Calculated properties

Pd(111) with 1.0 F per nm² on its terrace, etch step *Pd + *F → PdF(g) (the Pd is an adatom, and takes F from the terrace), 1.05 nm² cell by rev-vdW-DF2//r2SCAN+rVV10 (remark: not checked against measurements; a higher saddle may lie on the way; its electronic state is in doubt; the open-shell product is less sure) → overall barrier (largest rise from any state to a later one, desorption included) 2.74 eV
hydroxylated ZrO2(-111) (monoclinic) with 2.3 terminal OH, 2.3 bridging OH and 2.3 H2O per square nanometre, reaction O-H* + SiH3(NiPr2) → O-SiH3* + HNiPr2 (first ligand exchange), lateral cell area of 1.33 nm² by r2SCAN+rVV10 (remark: this method missed its lab check on barriers; other bonds change too; the path ends above the lowest product, and the step's own rise may be far lower) → overall barrier (largest rise from any state to a later one, desorption included) 0.96 eV
hydroxylated α-cristobalite SiO2(101) (4.9 OH/nm², single silanols), etch step (*NH)SiF2(CH3) + HF(g) + NH3(g) → *NH2 + NH3(g) + SiF3(CH3)(g) (HF breaking the last Si-N back bond, with NH3 as the proton's relay), 1.63 nm² slab model by HSE06-D3(BJ)//r2SCAN+rVV10 with a ωB97M-V cluster correction (remark: r2SCAN+rVV10 missed its lab check on barriers; a better way to the gas may need less; a lower path may exist; a proton is already shared or passed in the adsorbed state) → overall barrier (largest rise from any state to a later one, desorption included) 1.18 eV
β-Si3N4(0001) surface with 6.0 NH2/nm² and 6.0 NH/nm², reaction Hf-N-H* + Si2Cl6 → Hf-N-Si(SiCl3)Cl2* + HCl (next cycle's ligand exchange; following N-H* + HfCl4 → N-HfCl3* + HCl and then N-HfCl3* + NH3 → N-HfCl2(NH2)* + HCl and then N-HfCl2(NH2)* + NH3 → N-HfCl(NH2)2* + HCl and then N-HfCl(NH2)2* + NH3 → N-Hf(NH2)3* + HCl; the grafted Hf is bonded to one N and two NH2 of the surface; SiCl3 = trichlorosilyl), lateral cell area of 1.50 nm² by r2SCAN+rVV10 (remark: this method missed its lab check on barriers; a higher saddle may lie on the way; a lower path may exist; the path ends above the lowest product, and the step's own rise may be far lower) → overall barrier (largest rise from any state to a later one, desorption included) 1.22 eV